Simulation summary

r2SCAN+rVV10 predicts that cubic TbNiSb (110)/orthorhombic YF₃ (010) has a work of separation (WoS) of 0.91 J/m^2, a d_min (film–substrate) of 2.30 Å and an interface dipole Δ of 0.66 eV.
r2SCAN with HSE06 band edges predicts that a CdSb/a-SiO₂ gate stack (remark: a learned potential made the glass; doubtful) has a ΦBp of 5.005 eV.
r2SCAN+rVV10 with HSE06 band edges predicts that Pnma NiSi(111) on P-4m2 CdZnTe2(100) [zincblende (110)] (remark: this method failed a lab check: a barrier's change between two metals on one substrate) has a ΦBn of 0.69 eV and a ΦBp of 0.84 eV.
HSE06 + spin-orbit coupling predicts that InP/In₀.₃₁₂₅Al₀.₁₈₇₅Ga₀.₅As (substrate: InP(110)) has a CBO (In₀.₃₁₂₅Al₀.₁₈₇₅Ga₀.₅As − InP) of -0.092 eV, a VBO (InP − In₀.₃₁₂₅Al₀.₁₈₇₅Ga₀.₅As) of -0.401 eV, a calculated energy gap of InP of 1.384 eV and a calculated energy gap of In₀.₃₁₂₅Al₀.₁₈₇₅Ga₀.₅As of 0.891 eV.
r2SCAN+rVV10 gives cubic NbRuSb (110)/cubic GaN (110) a work of separation (WoS) of 2.22 J/m^2, a d_min (film–substrate) of 2.15 Å and an interface dipole Δ of -0.43 eV.
r2SCAN+rVV10 predicts that cubic MgAl₂O₄ (110)/cubic Mo (110) (remark: an idealized interface; this method failed its lab check) has a frozen-ion A/C of the interface of -1.1 m²/F and an added EOT (electronic response only) of -0.4 Å.
r2SCAN+rVV10 gives C2/m Nb6C5(11-1) on Fm-3m HfO2(111) (remark: this method failed a lab check: work of separation) a work of separation (WoS) of 1.87 J/m^2.
r2SCAN+rVV10 gives tetragonal V₃B₂ (100)/tetragonal TiAlN₂ (001) [rock salt (100)] a work of separation (WoS) of 4.39 J/m^2, a d_min (film–substrate) of 2.03 Å and a work function of V₃B₂ minus that of TiAlN₂ of 1.99 eV.
dielectric-dependent PBE0 gives the a-Ti₀.₉Sn₀.₁O₁.₇₁N₀.₁₉–GaN interface (remark: a learned potential made the glass) a calculated insulator band gap of 3.808 eV.
r2SCAN+rVV10 predicts that cubic YZn (110)/cubic BN (110) (remark: this method failed a lab check: work of separation) has a work of separation (WoS) of 1.54 J/m^2.
r2SCAN with HSE06 band edges predicts that VB on Ge (111) (remark: this method failed its lab check) has a ΦBn of 0.64 eV and a ΦBp of 0.01 eV.
r2SCAN meta-GGA predicts that Hf₅Ge₃ on AlN (0001̄) has an interfacial energy of 2.17 J/m^2.
r2SCAN with hybrid band edges gives the a-Si₀.₉Ta₀.₁O₁.₄₉N₀.₃₇–GaN interface (remark: a learned potential made the glass; this method failed a lab check: barrier for electrons) an electron injection barrier of 3.332 eV.
HSE06 + spin-orbit coupling gives GaAs/Cd₀.₂₅Zn₀.₇₅Se (substrate: GaAs(110)) a VBO (GaAs − Cd0.25Zn0.75Se) of 0.822 eV, a calculated energy gap of GaAs of 1.304 eV and a calculated energy gap of Cd0.25Zn0.75Se of 1.978 eV.
r2SCAN meta-GGA predicts that BaSi₆ on GaN (0001) has an interfacial energy of 0.29 J/m^2.
r2SCAN+rVV10 with HSE06 band edges gives Fm-3m K2SiF6(110) on Fd-3m La2Hf2O7(110) a VBO (K₂SiF₆ − La₂Hf₂O₇) of -3.66 eV and a CBO (K₂SiF₆ − La₂Hf₂O₇) of 0.64 eV.